Calculated properties

RbCoO2 [Pbca, orthorhombic] was studied in r²SCAN+U, where its total magnetic moment per atom equals 0.00 μ_B/atom.

Fe4CoIr3 [P4/mmm, tetragonal] was studied in DFT (r2SCAN), where its total magnetic moment per atom equals 0.00 μ_B/atom.